Relaxed structures from a DFT study of these cases, among others:
- a bilayer of GaSe-type Ga2SSe (S-Ga-Ga-Se from the bottom) on PtSe2 in AbC AbbA stacking; sites lettered from the bottom, anions in capitals, strained to a common lattice
- a bilayer of GaSe-type Ga2SSe (S-Ga-Ga-Se from the bottom) on PtSe2 in AbC BccB stacking; sites lettered from the bottom, anions in capitals, strained to a common lattice
- a bilayer of GaSe-type Ga2SSe (S-Ga-Ga-Se from the bottom) on PtSe2 midway between AbC AbbA and AbC BccB stacking; sites lettered from the bottom, anions in capitals, strained to a common lattice
- a bilayer of GaSe-type Ga2SSe (S-Ga-Ga-Se from the bottom) on PtSe2 in AbC CaaC stacking; sites lettered from the bottom, anions in capitals, strained to a common lattice
- a bilayer of GaSe-type Ga2SSe (S-Ga-Ga-Se from the bottom) on PtSe2 sliding from AbC AbbA to AbC BccB stacking; sites lettered from the bottom, anions in capitals, strained to a common lattice
- a bilayer of GaSe-type Ga2SSe (S-Ga-Ga-Se from the bottom) on PtSe2 with its upper layer shifted 1/6 of the cell's long diagonal from AbC CaaC stacking; sites lettered from the bottom, anions in capitals, strained to a common lattice
- a bilayer of GaSe-type Ga2SSe (S-Ga-Ga-Se from the bottom) on PtSe2 with its upper layer shifted 5/12 of the cell's long diagonal from AbC CaaC stacking; sites lettered from the bottom, anions in capitals, strained to a common lattice
- a bilayer of GaSe-type Ga2SSe (S-Ga-Ga-Se from the bottom) on PtSe2 with its upper layer shifted 7/12 of the cell's long diagonal from AbC CaaC stacking; sites lettered from the bottom, anions in capitals, strained to a common lattice

They can include metastable forms, forms that only their symmetry keeps from distorting, and reference structures, such as a clean host or a free molecule. Many lattices were held, and may come from another functional.

A free-standing sheet (2 Ga, 1 Pt, 1 S and 3 Se atoms), relaxed in r2SCAN+rVV10:
7
Lattice="3.1829 -1.8377 0 3.1829 1.8377 0 0 0 25" pbc="T T F"
Se 0 0 6.899
Pt 2.122 0 8.232
Se 4.244 0 9.566
S 4.244 0 13.41
Ga 0 0 14.441
Ga 0 0 16.876
Se 4.244 0 18.072

A free-standing sheet (2 Ga, 1 Pt, 1 S and 3 Se atoms), relaxed in r2SCAN+rVV10 with the layers' lateral shift held:
7
Lattice="3.1829 -1.8377 0 3.1829 1.8377 0 0 0 25" pbc="T T F"
Se 0.001 0 7.051
Pt 2.124 0 8.384
Se 4.241 0 9.717
S 5.319 0 13.277
Ga 1.071 0 14.308
Ga 1.049 0 16.743
Se 5.293 0 17.939

A free-standing sheet (2 Ga, 1 Pt, 1 S and 3 Se atoms), relaxed in r2SCAN+rVV10:
7
Lattice="3.1829 -1.8377 0 3.1829 1.8377 0 0 0 25" pbc="T T F"
Se 0 0 7.276
Pt 2.122 0 8.612
Se 4.244 0 9.94
S 0 0 13.044
Ga 2.122 0 14.073
Ga 2.122 0 16.508
Se 0 0 17.705

A free-standing sheet (2 Ga, 1 Pt, 1 S and 3 Se atoms), relaxed in r2SCAN+rVV10 with the layers' lateral shift held:
7
Lattice="3.1829 -1.8377 0 3.1829 1.8377 0 0 0 25" pbc="T T F"
Se -0.001 0 7.23
Pt 2.12 0 8.566
Se 4.246 0 9.895
S 0.524 0 13.095
Ga 2.649 0 14.125
Ga 2.657 0 16.56
Se 0.536 0 17.757

A free-standing sheet (2 Ga, 1 Pt, 1 S and 3 Se atoms), relaxed in r2SCAN+rVV10 with the layers' lateral shift held:
7
Lattice="3.1829 -1.8377 0 3.1829 1.8377 0 0 0 25" pbc="T T F"
Se 0 0 7.187
Pt 2.121 0 8.521
Se 4.245 0 9.852
S 1.062 0 13.133
Ga 3.186 0 14.163
Ga 3.181 0 16.598
Se 1.059 0 17.795

A free-standing sheet (2 Ga, 1 Pt, 1 S and 3 Se atoms), relaxed in r2SCAN+rVV10 with the layers' lateral shift held:
7
Lattice="3.1829 -1.8377 0 3.1829 1.8377 0 0 0 25" pbc="T T F"
Se 0.001 0 7.203
Pt 2.122 0 8.537
Se 4.244 0 9.869
S 1.599 0 13.115
Ga 3.721 0 14.145
Ga 3.706 0 16.581
Se 1.585 0 17.777

A free-standing sheet (2 Ga, 1 Pt, 1 S and 3 Se atoms), relaxed in r2SCAN+rVV10:
7
Lattice="3.1829 -1.8377 0 3.1829 1.8377 0 0 0 25" pbc="T T F"
Se 0 0 7.222
Pt 2.122 0 8.556
Se 4.244 0 9.888
S 2.122 0 13.083
Ga 4.244 0 14.114
Ga 4.244 0 16.549
Se 2.122 0 17.746

A free-standing sheet (2 Ga, 1 Pt, 1 S and 3 Se atoms), relaxed in r2SCAN+rVV10 with the layers' lateral shift held:
7
Lattice="3.1829 -1.8377 0 3.1829 1.8377 0 0 0 25" pbc="T T F"
Se 6.365 0 7.051
Pt 2.121 0 8.385
Se 4.247 0 9.718
S 3.168 0 13.277
Ga 5.293 0 14.308
Ga 5.318 0 16.742
Se 3.196 0 17.939

A free-standing sheet (2 Ga, 1 Pt, 1 S and 3 Se atoms), relaxed in rev-vdW-DF2:
7
Lattice="3.2064 -1.8512 0 3.2064 1.8512 0 0 0 25" pbc="T T F"
Se 0 0 6.917
Pt 2.138 0 8.253
Se 4.275 0 9.592
S 4.275 0 13.348
Ga 0 0 14.397
Ga 0 0 16.85
Se 4.275 0 18.067

A free-standing sheet (2 Ga, 1 Pt, 1 S and 3 Se atoms), relaxed in rev-vdW-DF2 with the layers' lateral shift held:
7
Lattice="3.2064 -1.8512 0 3.2064 1.8512 0 0 0 25" pbc="T T F"
Se 0.001 0 7.068
Pt 2.14 0 8.406
Se 4.272 0 9.742
S 5.358 0 13.215
Ga 1.078 0 14.264
Ga 1.058 0 16.716
Se 5.332 0 17.934

A free-standing sheet (2 Ga, 1 Pt, 1 S and 3 Se atoms), relaxed in rev-vdW-DF2:
7
Lattice="3.2064 -1.8512 0 3.2064 1.8512 0 0 0 25" pbc="T T F"
Se 0 0 7.327
Pt 2.138 0 8.669
Se 4.275 0 9.998
S 0 0 12.954
Ga 2.138 0 14.002
Ga 2.138 0 16.456
Se 0 0 17.673

A free-standing sheet (2 Ga, 1 Pt, 1 S and 3 Se atoms), relaxed in rev-vdW-DF2 with the layers' lateral shift held:
7
Lattice="3.2064 -1.8512 0 3.2064 1.8512 0 0 0 25" pbc="T T F"
Se 6.412 0 7.27
Pt 2.136 0 8.611
Se 4.278 0 9.942
S 0.525 0 13.014
Ga 2.669 0 14.063
Ga 2.678 0 16.516
Se 0.541 0 17.734

A free-standing sheet (2 Ga, 1 Pt, 1 S and 3 Se atoms), relaxed in rev-vdW-DF2 with the layers' lateral shift held:
7
Lattice="3.2064 -1.8512 0 3.2064 1.8512 0 0 0 25" pbc="T T F"
Se 0 0 7.208
Pt 2.136 0 8.547
Se 4.277 0 9.881
S 1.067 0 13.066
Ga 3.208 0 14.115
Ga 3.206 0 16.569
Se 1.069 0 17.786

A free-standing sheet (2 Ga, 1 Pt, 1 S and 3 Se atoms), relaxed in rev-vdW-DF2 with the layers' lateral shift held:
7
Lattice="3.2064 -1.8512 0 3.2064 1.8512 0 0 0 25" pbc="T T F"
Se 0 0 7.211
Pt 2.137 0 8.55
Se 4.275 0 9.884
S 1.608 0 13.057
Ga 3.746 0 14.107
Ga 3.736 0 16.561
Se 1.598 0 17.779

A free-standing sheet (2 Ga, 1 Pt, 1 S and 3 Se atoms), relaxed in rev-vdW-DF2:
7
Lattice="3.2064 -1.8512 0 3.2064 1.8512 0 0 0 25" pbc="T T F"
Se 0 0 7.23
Pt 2.138 0 8.568
Se 4.275 0 9.903
S 2.138 0 13.026
Ga 4.275 0 14.076
Ga 4.275 0 16.529
Se 2.138 0 17.747

A free-standing sheet (2 Ga, 1 Pt, 1 S and 3 Se atoms), relaxed in rev-vdW-DF2 with the layers' lateral shift held:
7
Lattice="3.2064 -1.8512 0 3.2064 1.8512 0 0 0 25" pbc="T T F"
Se 6.412 0 7.062
Pt 2.137 0 8.399
Se 4.277 0 9.735
S 3.193 0 13.22
Ga 5.334 0 14.269
Ga 5.356 0 16.721
Se 3.219 0 17.939

A free-standing sheet (2 Ga, 1 Pt, 1 S and 3 Se atoms), relaxed in optB86b-vdW:
7
Lattice="3.2011 -1.8482 0 3.2011 1.8482 0 0 0 25" pbc="T T F"
Se 0 0 6.92
Pt 2.134 0 8.259
Se 4.268 0 9.6
S 4.268 0 13.348
Ga 0 0 14.398
Ga 0 0 16.847
Se 4.268 0 18.066

A free-standing sheet (2 Ga, 1 Pt, 1 S and 3 Se atoms), relaxed in optB86b-vdW with the layers' lateral shift held:
7
Lattice="3.2011 -1.8482 0 3.2011 1.8482 0 0 0 25" pbc="T T F"
Se 0.001 0 7.069
Pt 2.136 0 8.409
Se 4.265 0 9.747
S 5.35 0 13.217
Ga 1.077 0 14.267
Ga 1.055 0 16.715
Se 5.322 0 17.934

A free-standing sheet (2 Ga, 1 Pt, 1 S and 3 Se atoms), relaxed in optB86b-vdW:
7
Lattice="3.2011 -1.8482 0 3.2011 1.8482 0 0 0 25" pbc="T T F"
Se 0 0 7.322
Pt 2.134 0 8.666
Se 4.268 0 9.997
S 0 0 12.961
Ga 2.134 0 14.01
Ga 2.134 0 16.459
Se 0 0 17.678

A free-standing sheet (2 Ga, 1 Pt, 1 S and 3 Se atoms), relaxed in optB86b-vdW with the layers' lateral shift held:
7
Lattice="3.2011 -1.8482 0 3.2011 1.8482 0 0 0 25" pbc="T T F"
Se 6.401 0 7.264
Pt 2.132 0 8.606
Se 4.271 0 9.94
S 0.524 0 13.022
Ga 2.664 0 14.071
Ga 2.674 0 16.52
Se 0.54 0 17.74

A free-standing sheet (2 Ga, 1 Pt, 1 S and 3 Se atoms), relaxed in optB86b-vdW with the layers' lateral shift held:
7
Lattice="3.2011 -1.8482 0 3.2011 1.8482 0 0 0 25" pbc="T T F"
Se 0 0 7.207
Pt 2.133 0 8.548
Se 4.27 0 9.884
S 1.066 0 13.07
Ga 3.203 0 14.12
Ga 3.201 0 16.569
Se 1.067 0 17.788

A free-standing sheet (2 Ga, 1 Pt, 1 S and 3 Se atoms), relaxed in optB86b-vdW with the layers' lateral shift held:
7
Lattice="3.2011 -1.8482 0 3.2011 1.8482 0 0 0 25" pbc="T T F"
Se 0.001 0 7.211
Pt 2.134 0 8.552
Se 4.268 0 9.889
S 1.606 0 13.06
Ga 3.74 0 14.111
Ga 3.729 0 16.56
Se 1.595 0 17.779

A free-standing sheet (2 Ga, 1 Pt, 1 S and 3 Se atoms), relaxed in optB86b-vdW:
7
Lattice="3.2011 -1.8482 0 3.2011 1.8482 0 0 0 25" pbc="T T F"
Se 0 0 7.228
Pt 2.134 0 8.569
Se 4.268 0 9.906
S 2.134 0 13.03
Ga 4.268 0 14.08
Ga 4.268 0 16.53
Se 2.134 0 17.749

A free-standing sheet (2 Ga, 1 Pt, 1 S and 3 Se atoms), relaxed in optB86b-vdW with the layers' lateral shift held:
7
Lattice="3.2011 -1.8482 0 3.2011 1.8482 0 0 0 25" pbc="T T F"
Se 6.401 0 7.064
Pt 2.133 0 8.403
Se 4.271 0 9.743
S 3.186 0 13.22
Ga 5.324 0 14.27
Ga 5.348 0 16.719
Se 3.214 0 17.938

A free-standing sheet (2 Ga, 1 Pt, 1 S and 3 Se atoms), relaxed in LDA:
7
Lattice="3.1591 -1.8239 0 3.1591 1.8239 0 0 0 25" pbc="T T F"
Se 0 0 7.007
Pt 2.106 0 8.32
Se 4.212 0 9.636
S 4.212 0 13.353
Ga 0 0 14.382
Ga 0 0 16.789
Se 4.212 0 17.983

A free-standing sheet (2 Ga, 1 Pt, 1 S and 3 Se atoms), relaxed in LDA with the layers' lateral shift held:
7
Lattice="3.1591 -1.8239 0 3.1591 1.8239 0 0 0 25" pbc="T T F"
Se 0 0 7.167
Pt 2.108 0 8.481
Se 4.21 0 9.795
S 5.275 0 13.213
Ga 1.059 0 14.242
Ga 1.046 0 16.65
Se 5.257 0 17.844

A free-standing sheet (2 Ga, 1 Pt, 1 S and 3 Se atoms), relaxed in LDA:
7
Lattice="3.1591 -1.8239 0 3.1591 1.8239 0 0 0 25" pbc="T T F"
Se 0 0 7.507
Pt 2.106 0 8.828
Se 4.212 0 10.133
S 0 0 12.891
Ga 2.106 0 13.921
Ga 2.106 0 16.33
Se 0 0 17.524

A free-standing sheet (2 Ga, 1 Pt, 1 S and 3 Se atoms), relaxed in LDA with the layers' lateral shift held:
7
Lattice="3.1591 -1.8239 0 3.1591 1.8239 0 0 0 25" pbc="T T F"
Se -0.001 0 7.417
Pt 2.104 0 8.736
Se 4.215 0 10.045
S 0.517 0 12.976
Ga 2.629 0 14.006
Ga 2.639 0 16.415
Se 0.533 0 17.609

A free-standing sheet (2 Ga, 1 Pt, 1 S and 3 Se atoms), relaxed in LDA with the layers' lateral shift held:
7
Lattice="3.1591 -1.8239 0 3.1591 1.8239 0 0 0 25" pbc="T T F"
Se 0 0 7.339
Pt 2.105 0 8.655
Se 4.213 0 9.967
S 1.052 0 13.041
Ga 3.161 0 14.071
Ga 3.158 0 16.48
Se 1.052 0 17.674

A free-standing sheet (2 Ga, 1 Pt, 1 S and 3 Se atoms), relaxed in LDA with the layers' lateral shift held:
7
Lattice="3.1591 -1.8239 0 3.1591 1.8239 0 0 0 25" pbc="T T F"
Se 0 0 7.343
Pt 2.106 0 8.659
Se 4.212 0 9.972
S 1.584 0 13.032
Ga 3.691 0 14.063
Ga 3.68 0 16.471
Se 1.574 0 17.665

A free-standing sheet (2 Ga, 1 Pt, 1 S and 3 Se atoms), relaxed in LDA:
7
Lattice="3.1591 -1.8239 0 3.1591 1.8239 0 0 0 25" pbc="T T F"
Se 0 0 7.363
Pt 2.106 0 8.679
Se 4.212 0 9.992
S 2.106 0 12.999
Ga 4.212 0 14.03
Ga 4.212 0 16.439
Se 2.106 0 17.633

A free-standing sheet (2 Ga, 1 Pt, 1 S and 3 Se atoms), relaxed in LDA with the layers' lateral shift held:
7
Lattice="3.1591 -1.8239 0 3.1591 1.8239 0 0 0 25" pbc="T T F"
Se -0.001 0 7.164
Pt 2.105 0 8.478
Se 4.214 0 9.793
S 3.149 0 13.215
Ga 5.258 0 14.245
Ga 5.274 0 16.652
Se 3.168 0 17.846

A free-standing sheet (2 Ga, 1 Pt, 1 S and 3 Se atoms), relaxed in r2SCAN+rVV10 with the layers' lateral shift held:
7
Lattice="3.1829 -1.8377 0 3.1829 1.8377 0 0 0 25" pbc="T T F"
Se 3.183 1.836 7.129
Pt 2.121 -0.002 8.464
Se 4.245 0.004 9.796
S 1.062 0.445 13.192
Ga 3.186 0.45 14.222
Ga 3.182 0.471 16.658
Se 1.059 0.471 17.854
